## Cd2SSe (R3m)
Stillinger-Weber (force field) results
volume: 26.2 Å3/atom

## SnZr5Ge2 (Fmmm), aluminum atom occupying a germanium lattice site (Al(Ge)), 1 out of 8
DFT-r2SCAN results
lattice parameter a: 10.25 Å
b: 10.22 Å
c: 12.72 Å
⟨d⟩ from the doped site to its 9 NNs: 2.838 Å
relative change in volume per atom: 0.276 %

## InN (indium nitride) (F-43m), nickel atom occupying an indium lattice site (Ni(In)), 1 out of 16
DFT-r2SCAN results
net spin magnetisation per cell: 2.926 Bohr magnetons
largest local magnetic moment (spin contribution): 1.749 Bohr magnetons

## Ir2W3NbTa4 (Amm2)
DFT-r2SCAN results
remark: doubtful: the cell and its end members may not have kept one structure
mixing enthalpy with respect to I4/mmm Ta2W2Ir and I4/mmm Ta2Nb2Ir: -22.30 meV per atom

## AlZrSc2C (P4/mmm), boron atom occupying a carbon lattice site (B(C)), 1 out of 6
DFT-PBEsol results
DOS near E_F (about ±0.4 eV): 0.397 states/eV per atom

## AlLuB2O6 (R-3), nitrogen atom occupying an oxygen lattice site (N(O)), 1 out of 24
MACE-MPA-0 (machine-learned potential) results
ΔE_sub: 4.77 eV

## InCuAgMg (F-43m), zinc atom occupying an indium lattice site (Zn(In)), 1 out of 8
TM results
DOS near E_F (about ±0.4 eV): 0.227 states/eV per atom

## Ti8Ru3Pd (P4/mmm), neutral Ru vacancy (site 2 of 2), 48-atom cell, from the pure elements
DFT-r2SCAN results
formation enthalpy: 2.88 eV

## Zr3AlS (Cmcm), neutral S-on-Al antisite, 30-atom cell, from the pure elements
DFT-HSE06 results
remark: doubtful: it includes the strain energy of another functional's geometry
formation enthalpy: -1.39 eV

## Zr2AuAg (I4/mmm), In substituting for Au, 1 in 8
SG4 results
ΔE_sub: 0.32 eV

## Sn3ZrS7Se (Pm), freestanding sheet, 2-layer stack
HLE17 results
calculated minimum direct band gap: 1.114 eV

## Al2Co (P4/mmm), germanium atom occupying an aluminum lattice site (Ge(Al)), 1 out of 16
DFT-r2SCAN results
lattice parameter a: 4.078 Å
c: 2.632 Å
⟨d⟩ from the doped site to its 10 NNs: 2.641 Å
relative change in volume per atom: -0.233 %